Task: estimate the hybrid DFT (HSE06) result for Si on Hf's site next to Y on Hf's site in HfO2 (space group Pca21) (remark: the host may rearrange around Si_Hf–Y_Hf(+1)).
Answer: binding energy (positive if they attract) (Si_Hf(+1) + Y_Hf(0) → Si_Hf–Y_Hf(+1)) 0.49 eV